First-principles data

Task: estimate the RS-DDH result for a neutral Sr-on-La antisite (site 1 of 2) in SrLa2ZrO6 (R3) (70-atom cell) (remark: doubtful: the k-mesh, or the interpolation on it, may be too coarse).
Answer: computed maximum gap around the Fermi energy 5.465 eV and computed HOMO-LUMO gap 0.795 eV

Q: What does r²SCAN give for a Nb-on-Sn substitution in MgSc6SnN8 (magnesium scandium tin nitride) (#111) (1-in-4 replacement)?
A: The a-axis lattice constant is 4.874 Å, the c-axis lattice parameter is 9.676 Å, the average bond length at the dopant site (4 nearest neighbors) is 1.971 Å and the per-atom volume change ΔV/V_0 is -0.242 %.

Q: What does r²SCAN give for a (11-20) slab of YRhAl4Ge2 (yttrium rhodium aluminum germanide) (#166) (6.1 Å thick)?
A: The average nearest-neighbor distance is 2.545 Å, the separation of the film's two opposite outermost atomic planes is 4.452 Å and the minimum distance between any two atoms is 2.431 Å.

Q: What does r²SCAN give for a (11-20) slab of Co-Pt-Ni compound Co2Pt2Ni3 (#166) (6.5 Å thick)?
A: The computed band-gap energy is 0.00 eV.

Task: estimate the PBEsol result for a neutral missing Cu atom in Ag-Cu-Sn compound Ag2CuSn (#123) (32 atoms per supercell, pure elements as reference).
Answer: E_form 0.14 eV

Q: What does vdW-DF3-opt2 give for a neutral S-on-Se antisite defect (site 1 of 7) in In4Ga4SSe7 (#1) (32 atoms per supercell, pure elements as reference) (remark: doubtful: it includes the strain energy of another functional's geometry)?
A: The E_form is -0.23 eV.

Q: What does HISS+SOC give for the (100) CdHg2SeTe2 surface (#44) (4.5 Å thick)?
A: The computed direct gap E_g,dir is 1.991 eV.

Q: What does HSE12 give for neutral Ar in an interstitial position in Sr2PdCu4Sb3 (strontium palladium copper antimonide) (#115) (cell size N_atoms = 30)?
A: The electronic density of states near the Fermi level (within about 0.4 eV) is 0.171 states/eV per atom.